Relaxed structures from a DFT study of the N vacancy at the perfect basal screw dislocation in AlN (P63mc)

They can include metastable forms and reference structures, such as a clean host or a free molecule. Learned potentials proposed many of the starting structures, and made any amorphous part.

The defect in the dipole's cell (Al288N287, charge -1), relaxed in r2SCAN:
575
Lattice="16.2484 -14.9327 1.5532 16.1962 14.9327 -1.5536 0 0 12.4276" pbc="T T T"
N 22.719 7.177 -0.636
Al 10.129 7.763 -0.615
Al 22.726 5.269 -0.528
Al 20.932 7.767 -0.459
Al 11.919 10.258 -0.478
Al 11.943 5.28 -0.388
N 11.925 7.174 -0.448
N 17.323 7.181 -0.357
Al 15.529 7.769 -0.361
N 15.528 9.664 -0.374
N 20.932 9.667 -0.448
Al 17.321 10.255 -0.36
N 15.54 4.688 -0.271
N 20.931 4.7 -0.339
Al 17.333 5.283 -0.274
N 17.315 12.152 -0.298
Al 15.519 12.745 -0.289
N 11.928 2.186 -0.156
N 22.753 2.205 -0.229
Al 20.963 2.801 -0.153
N 17.325 2.199 -0.087
Al 15.537 2.79 -0.115
N 15.563 -0.297 0.132
Al 17.352 0.301 0.115
N 20.971 -0.286 0.207
Al 11.959 0.283 0.168
N 3.769 2.197 0.173
Al 29.001 2.793 0.151
N 17.357 -2.781 0.297
Al 15.564 -2.195 0.274
Al 22.762 0.342 0.295
N 11.963 -2.803 0.365
Al 20.969 -2.183 0.387
N 10.2 -0.315 0.359
Al 10.176 -2.202 0.512
Al 7.442 2.782 0.51
N 10.164 -5.282 0.637
Al 22.763 -4.668 0.612
N 22.756 -2.771 0.582
N 7.441 4.677 0.572
Al 25.426 5.215 0.652
N 26.378 -5.275 0.898
Al 6.535 -4.685 0.946
Al 9.225 5.268 0.944
N 9.214 7.166 0.923
Al 23.643 7.738 0.9
N 6.52 -2.781 0.967
Al 26.363 -2.151 0.978
N 23.613 4.756 1.037
N 26.35 -0.252 1.074
N 20.02 7.187 1.113
Al 12.833 7.769 1.11
N 12.832 9.661 1.081
Al 20.021 10.252 1.12
N 28.155 -2.78 1.156
Al 4.728 -2.204 1.171
N 9.177 2.18 1.237
N 12.849 4.683 1.194
Al 20.029 5.29 1.213
N 14.627 7.177 1.193
Al 18.226 7.77 1.188
N 18.224 9.667 1.186
Al 14.623 10.257 1.176
N 14.618 12.153 1.247
Al 6.479 0.317 1.301
Al 28.112 0.325 1.332
Al 23.703 2.834 1.27
N 18.233 4.697 1.29
Al 14.64 5.28 1.264
Al 18.219 12.74 1.262
N 4.717 -0.306 1.365
N 31.765 -0.291 1.401
Al 1.106 0.302 1.441
N 20.015 2.208 1.431
Al 12.842 2.789 1.383
Al 18.233 2.798 1.441
N 14.63 2.193 1.454
N 14.618 -12.733 1.653
Al 18.235 -12.137 1.685
N 12.876 -0.307 1.736
N 18.259 -0.292 1.691
Al 14.656 0.293 1.667
Al 20.049 0.316 1.714
N 28.029 2.224 1.687
N 18.258 -10.238 1.831
Al 14.652 -9.656 1.842
N 14.662 -2.79 1.843
Al 18.263 -2.19 1.842
Al 4.68 2.802 1.768
N 12.862 -10.246 1.918
Al 20.048 -9.644 1.919
N 14.658 -7.757 1.912
Al 18.258 -7.162 1.927
N 18.263 -5.267 1.922
Al 14.661 -4.687 1.919
N 20.054 -2.781 1.938
Al 12.869 -2.204 1.89
Al 9.222 0.266 1.904
N 6.434 2.17 1.929
N 20.052 -7.751 2.01
Al 12.859 -7.179 1.986
N 12.869 -5.281 2.002
Al 20.06 -4.676 1.992
N 23.686 -0.278 1.982
Al 26.184 2.861 2.011
N 9.236 -2.788 2.109
Al 6.506 5.265 2.113
N 9.241 -7.784 2.184
Al 23.669 -7.171 2.224
N 23.674 -5.271 2.189
Al 9.246 -4.693 2.206
Al 23.67 -2.17 2.154
N 26.375 4.754 2.199
Al 25.467 -4.669 2.43
N 7.453 -5.277 2.476
N 25.453 -2.773 2.496
Al 7.453 -2.198 2.507
N 10.158 4.676 2.546
N 22.716 7.196 2.496
Al 10.129 7.763 2.49
Al 22.716 5.297 2.605
Al 11.928 10.249 2.627
N 3.815 -2.783 2.724
Al 29.069 -2.178 2.732
N 7.5 -0.3 2.71
Al 25.412 0.344 2.667
Al 11.944 5.281 2.718
N 11.926 7.176 2.657
Al 15.529 7.769 2.744
Al 20.925 7.773 2.652
N 15.528 9.665 2.73
N 20.929 9.672 2.66
Al 17.322 10.256 2.746
Al 10.154 2.791 2.778
N 15.54 4.688 2.835
N 20.921 4.715 2.779
Al 17.333 5.285 2.833
N 17.324 7.182 2.751
N 17.317 12.152 2.807
Al 15.522 12.744 2.816
N 29.07 -0.28 2.862
N 22.639 2.197 2.89
N 2.019 -0.294 2.967
Al 3.802 0.305 2.965
Al 30.85 0.303 2.968
N 11.929 2.185 2.95
N 17.325 2.2 3.018
Al 15.536 2.79 2.991
Al 20.904 2.816 2.961
N 17.329 -12.733 3.211
Al 15.534 -12.138 3.215
N 15.562 -0.296 3.237
Al 17.351 0.302 3.22
Al 29.018 2.803 3.245
N 20.935 -0.3 3.319
Al 11.959 0.283 3.273
N 3.77 2.197 3.277
N 15.562 -10.241 3.378
Al 17.352 -9.648 3.39
N 17.357 -2.782 3.402
Al 15.564 -2.194 3.379
Al 22.698 0.342 3.409
N 20.958 -10.234 3.471
Al 11.957 -9.644 3.507
N 17.355 -7.752 3.471
Al 15.559 -7.166 3.465
N 15.565 -5.27 3.472
Al 17.359 -4.678 3.466
N 11.964 -2.804 3.471
Al 20.957 -2.192 3.496
N 10.2 -0.316 3.464
N 11.961 -7.744 3.552
Al 20.962 -7.166 3.581
N 20.966 -5.27 3.562
Al 11.959 -4.7 3.565
Al 10.177 -2.204 3.617
N 25.394 2.173 3.646
Al 7.443 2.781 3.616
Al 10.153 -7.189 3.722
N 10.163 -5.28 3.743
Al 22.76 -4.671 3.719
N 22.746 -2.775 3.694
N 7.441 4.677 3.678
N 22.754 -7.769 3.751
Al 25.435 5.304 3.771
N 26.381 -5.273 4.002
Al 9.226 5.266 4.05
N 9.214 7.164 4.028
Al 23.635 7.775 4.019
Al 6.532 -4.682 4.051
N 6.52 -2.778 4.072
Al 26.387 -2.188 4.09
N 23.657 4.706 4.149
N 26.415 -0.317 4.192
N 20.017 7.192 4.226
Al 12.834 7.765 4.217
N 12.836 9.656 4.19
Al 20.021 10.253 4.229
N 28.179 -2.795 4.26
Al 4.728 -2.204 4.278
N 9.178 2.18 4.344
Al 23.675 2.79 4.302
N 12.849 4.683 4.3
Al 20.023 5.296 4.329
N 14.629 7.176 4.299
Al 18.224 7.772 4.297
N 18.224 9.668 4.293
Al 14.628 10.252 4.284
Al 6.48 0.317 4.407
Al 28.161 0.3 4.443
N 18.229 4.698 4.4
Al 14.64 5.28 4.371
N 14.63 12.146 4.354
Al 18.22 12.739 4.369
N 4.717 -0.305 4.471
N 31.771 -0.291 4.502
Al 1.112 0.301 4.545
Al 12.842 2.788 4.49
N 14.63 2.193 4.561
N 19.996 2.205 4.55
Al 18.221 2.799 4.555
N 14.624 -12.73 4.745
Al 18.236 -12.136 4.786
N 12.875 -0.306 4.843
N 18.246 -0.295 4.802
Al 14.656 0.292 4.773
Al 20.031 0.313 4.826
N 28.162 2.202 4.807
N 18.258 -10.237 4.934
Al 14.663 -9.65 4.949
N 14.664 -2.787 4.949
Al 18.257 -2.192 4.95
Al 4.681 2.801 4.873
N 12.877 -10.236 5.021
Al 20.049 -9.644 5.024
N 14.662 -7.751 5.02
Al 18.257 -7.162 5.032
N 18.26 -5.268 5.028
Al 14.664 -4.682 5.026
N 20.046 -2.786 5.047
Al 12.869 -2.203 4.996
Al 9.222 0.265 5.01
N 6.435 2.17 5.035
N 20.051 -7.751 5.116
Al 12.867 -7.162 5.095
N 12.871 -5.269 5.112
Al 20.057 -4.68 5.099
N 23.706 -0.281 5.065
Al 26.402 2.84 5.051
N 9.238 -2.783 5.216
Al 6.506 5.263 5.22
N 9.231 -7.732 5.309
Al 23.669 -7.175 5.33
N 23.674 -5.277 5.294
Al 9.248 -4.687 5.312
Al 23.677 -2.175 5.254
N 26.394 4.725 5.263
Al 25.467 -4.68 5.539
N 7.449 -5.254 5.588
N 25.456 -2.787 5.603
Al 7.453 -2.197 5.614
N 22.72 7.179 5.599
Al 10.131 7.757 5.596
Al 25.453 0.338 5.728
N 10.158 4.676 5.653
Al 22.732 5.273 5.711
Al 11.928 10.244 5.734
N 3.817 -2.782 5.832
Al 29.082 -2.194 5.841
N 7.499 -0.299 5.817
Al 11.944 5.278 5.825
N 11.928 7.172 5.764
Al 20.93 7.77 5.761
N 15.53 9.662 5.838
N 20.932 9.671 5.768
Al 10.154 2.791 5.885
N 15.538 4.688 5.943
N 20.932 4.707 5.884
Al 17.331 5.286 5.943
N 17.323 7.182 5.859
Al 15.53 7.768 5.853
Al 17.324 10.255 5.855
N 17.322 12.15 5.915
Al 15.528 12.74 5.925
N 29.098 -0.302 5.975
N 22.677 2.188 5.971
N 2.022 -0.294 6.074
Al 3.804 0.306 6.072
Al 30.871 0.297 6.077
N 11.929 2.185 6.058
N 17.317 2.199 6.129
Al 15.532 2.79 6.1
Al 20.922 2.805 6.062
N 17.338 -12.733 6.313
Al 15.547 -12.138 6.314
N 15.558 -0.296 6.347
Al 17.345 0.301 6.33
N 20.943 -0.301 6.419
Al 11.96 0.283 6.381
N 3.773 2.197 6.383
Al 29.089 2.801 6.356
N 15.57 -10.24 6.482
Al 17.358 -9.647 6.496
N 17.355 -2.783 6.511
Al 15.562 -2.194 6.487
Al 22.716 0.328 6.502
N 25.419 2.212 6.522
N 20.957 -10.233 6.577
Al 11.977 -9.632 6.604
N 17.358 -7.751 6.578
Al 15.564 -7.162 6.573
N 15.566 -5.267 6.58
Al 17.36 -4.678 6.574
N 11.966 -2.797 6.579
Al 20.958 -2.196 6.6
N 10.199 -0.314 6.572
N 11.962 -7.736 6.659
Al 20.961 -7.169 6.687
N 20.965 -5.273 6.668
Al 11.964 -4.69 6.675
Al 10.176 -2.202 6.725
Al 7.441 2.781 6.724
Al 10.16 -7.161 6.837
Al 22.759 -4.677 6.822
N 22.746 -2.781 6.791
N 7.44 4.677 6.786
N 22.754 -7.772 6.858
N 10.167 -5.262 6.855
Al 25.448 5.29 6.855
N 26.383 -5.282 7.108
N 9.214 7.164 7.137
Al 23.64 7.766 7.121
Al 6.531 -4.671 7.163
N 6.518 -2.771 7.183
Al 26.388 -2.189 7.189
Al 9.225 5.266 7.158
N 26.418 -0.307 7.275
N 23.676 4.687 7.252
N 20.019 7.187 7.332
Al 12.834 7.763 7.324
N 12.837 9.653 7.297
Al 20.022 10.252 7.337
N 28.179 -2.799 7.367
Al 4.726 -2.201 7.387
Al 23.728 2.767 7.404
N 12.849 4.683 7.408
Al 20.027 5.291 7.433
N 14.629 7.175 7.407
Al 18.225 7.77 7.405
N 18.225 9.667 7.402
Al 14.628 10.25 7.391
Al 6.478 0.317 7.515
Al 28.176 0.288 7.54
N 9.177 2.181 7.451
N 18.232 4.696 7.505
Al 14.64 5.279 7.479
N 14.632 12.142 7.461
Al 18.219 12.739 7.479
N 4.715 -0.303 7.58
N 31.783 -0.297 7.613
N 20.001 2.201 7.649
Al 12.842 2.788 7.599
Al 1.119 0.3 7.654
N 14.63 2.194 7.672
Al 18.225 2.796 7.659
N 14.671 -12.736 7.856
Al 18.241 -12.136 7.892
N 18.25 -0.296 7.907
Al 14.655 0.293 7.883
Al 20.037 0.309 7.929
N 28.183 2.191 7.879
N 18.26 -10.237 8.042
N 12.875 -0.305 7.952
Al 4.679 2.801 7.982
Al 26.422 2.829 8.023
N 12.892 -10.234 8.121
Al 14.676 -9.645 8.055
Al 20.05 -9.644 8.132
N 14.667 -7.749 8.127
Al 18.258 -7.162 8.141
N 18.261 -5.268 8.136
Al 14.665 -4.682 8.135
N 14.664 -2.786 8.058
Al 12.87 -2.202 8.106
Al 18.259 -2.193 8.057
Al 9.222 0.267 8.118
N 6.434 2.171 8.143
N 20.052 -7.751 8.224
Al 12.872 -7.16 8.204
N 12.873 -5.269 8.221
Al 20.058 -4.682 8.206
N 20.048 -2.788 8.152
N 23.704 -0.298 8.153
N 9.236 -2.781 8.326
N 26.409 4.707 8.338
Al 6.505 5.264 8.329
N 9.238 -7.743 8.407
Al 23.668 -7.177 8.436
N 23.672 -5.28 8.4
Al 9.248 -4.684 8.424
Al 23.676 -2.19 8.351
Al 25.466 -4.688 8.64
N 7.451 -5.261 8.692
N 25.454 -2.799 8.696
Al 7.453 -2.194 8.724
N 22.725 7.169 8.698
Al 10.129 7.76 8.705
Al 25.451 0.297 8.81
N 10.157 4.677 8.761
Al 22.737 5.26 8.806
Al 11.931 10.24 8.842
N 3.816 -2.784 8.941
Al 29.085 -2.199 8.948
N 7.499 -0.297 8.926
Al 11.943 5.28 8.933
N 11.927 7.175 8.872
Al 20.933 7.764 8.867
N 15.528 9.662 8.948
N 20.934 9.666 8.875
Al 10.153 2.792 8.993
N 20.934 4.702 8.986
Al 17.333 5.283 9.049
N 17.323 7.18 8.966
Al 15.529 7.767 8.961
Al 17.322 10.255 8.962
N 17.316 12.151 9.024
Al 15.52 12.741 9.035
N 29.107 -0.308 9.075
N 22.655 2.162 9.06
N 15.54 4.687 9.05
N 2.019 -0.295 9.188
Al 3.801 0.306 9.182
Al 30.875 0.297 9.182
N 11.928 2.186 9.166
N 17.328 2.198 9.238
Al 15.538 2.789 9.209
Al 20.92 2.801 9.164
N 17.352 -12.735 9.424
Al 15.567 -12.138 9.428
Al 17.352 0.3 9.438
N 25.37 2.198 9.399
Al 29.085 2.797 9.448
N 15.563 -0.296 9.455
N 20.941 -0.31 9.523
Al 11.959 0.284 9.489
N 3.771 2.197 9.495
N 15.573 -10.239 9.593
Al 17.361 -9.646 9.606
N 17.357 -2.782 9.62
Al 15.564 -2.194 9.596
Al 22.714 0.31 9.594
N 20.957 -10.234 9.686
Al 11.985 -9.637 9.705
N 17.36 -7.751 9.687
Al 15.564 -7.163 9.683
N 15.567 -5.268 9.689
Al 17.361 -4.678 9.683
N 11.964 -2.803 9.688
Al 20.959 -2.2 9.706
N 10.2 -0.314 9.68
N 11.965 -7.743 9.763
Al 20.962 -7.167 9.796
N 20.966 -5.271 9.777
Al 11.962 -4.698 9.785
Al 10.177 -2.201 9.833
Al 7.441 2.781 9.832
Al 10.16 -7.18 9.946
Al 22.762 -4.676 9.93
N 22.75 -2.781 9.897
N 7.44 4.677 9.893
N 22.754 -7.77 9.967
N 10.164 -5.276 9.962
Al 25.452 5.231 9.959
N 26.382 -5.276 10.217
N 9.214 7.165 10.244
Al 23.647 7.753 10.221
Al 6.533 -4.677 10.269
N 6.519 -2.775 10.29
Al 26.392 -2.217 10.28
N 26.436 -0.358 10.318
N 23.668 4.665 10.346
Al 9.225 5.268 10.265
N 20.018 7.184 10.435
Al 12.833 7.766 10.434
N 12.832 9.657 10.41
Al 20.022 10.251 10.443
N 28.186 -2.808 10.473
Al 4.727 -2.202 10.494
Al 23.729 2.741 10.461
N 12.849 4.683 10.515
Al 20.028 5.287 10.536
N 14.628 7.176 10.515
Al 18.226 7.77 10.51
N 18.225 9.667 10.508
Al 14.623 10.253 10.5
Al 6.479 0.317 10.623
Al 28.174 0.281 10.632
N 9.177 2.181 10.559
N 18.234 4.693 10.611
Al 14.64 5.28 10.586
N 14.618 12.148 10.572
Al 18.219 12.739 10.585
N 4.716 -0.304 10.688
N 31.767 -0.294 10.73
Al 12.842 2.789 10.705
Al 1.108 0.3 10.766
N 14.63 2.193 10.777
N 20.025 2.199 10.765
Al 18.239 2.793 10.77
N 14.673 -12.737 10.957
Al 18.238 -12.137 11.008
N 18.259 -0.293 11.016
Al 14.656 0.293 10.989
Al 20.05 0.308 11.039
N 28.196 2.177 10.955
N 12.876 -0.306 11.058
Al 26.36 2.625 11.086
Al 4.679 2.801 11.091
N 12.884 -10.242 11.227
N 18.258 -10.238 11.153
Al 14.669 -9.651 11.166
Al 20.049 -9.644 11.241
N 14.664 -7.754 11.235
Al 18.259 -7.162 11.249
N 18.263 -5.266 11.244
Al 14.662 -4.687 11.243
N 14.663 -2.79 11.165
Al 12.869 -2.203 11.212
Al 18.262 -2.191 11.165
Al 9.222 0.267 11.225
N 20.053 -7.751 11.332
Al 12.864 -7.179 11.317
N 12.87 -5.282 11.331
Al 20.06 -4.677 11.316
N 20.053 -2.782 11.264
N 23.704 -0.292 11.253
N 6.434 2.17 11.251
N 9.237 -2.784 11.432
Al 6.506 5.265 11.435
N 9.243 -7.785 11.513
Al 23.669 -7.172 11.545
N 23.675 -5.273 11.509
Al 9.248 -4.687 11.529
Al 23.679 -2.178 11.46
N 26.36 4.575 11.463
N 7.456 -5.271 11.795
Al 25.469 -4.675 11.754
N 25.461 -2.779 11.81
Al 7.453 -2.196 11.831
Al 25.49 0.34 11.829
N 10.157 4.677 11.867
N 3.815 -2.784 12.047
N 7.499 -0.299 12.032
Al 29.068 -2.19 12.06
Al 10.154 2.792 12.099
N 29.063 -0.297 12.202
N 2.018 -0.295 12.293
Al 3.801 0.305 12.288
Al 30.842 0.3 12.297
N 17.334 -12.735 12.537
Al 15.539 -12.144 12.547
N 15.564 -10.245 12.704
Al 17.354 -9.649 12.715
N 20.957 -10.233 12.794
Al 11.942 -9.691 12.816
N 17.357 -7.753 12.793
Al 15.562 -7.167 12.79
N 15.567 -5.271 12.795
Al 17.36 -4.677 12.789
N 11.946 -7.78 12.871
Al 20.963 -7.166 12.903
N 20.969 -5.269 12.884
Al 11.959 -4.698 12.888
Al 10.153 -7.188 13.049
N 22.755 -7.769 13.073
